Simulation summary

compound  system  method  remark  passivation reaction energy (negative if exothermic) exchanging atoms with rhombohedral Sb and Si (Fermi level at mid-gap of Si0.75Ge0.25) [eV]
SiO2 on fully strained Si0.75Ge0.25(110) (a_∥ = a_Si)  Si dangling bond (backed by three Si, a centre of the Pb family) with Sb in place of the Si near the interface, 0.8 Å into the Si0.75Ge0.25 from interface 2  HSE06  one site in one model; not checked against measurements  -0.73